## NaS₃SeTeY₃ (space group #174)
PBEsol results
volumetric mass density: 2.925 g/cm3
⟨dNN⟩: 2.618 Å
a: 9.541 Å
unit-cell edge length c: 4.267 Å
Na-site bond length averaged over the 3 nearest neighbours: 2.592 Å

## BaReO3 (space group Pm-3m), +1.5% biaxial strain in the (111) plane
MACE-MPA-0 (machine-learned potential) results
volume per atom: 13.7 A^3/atom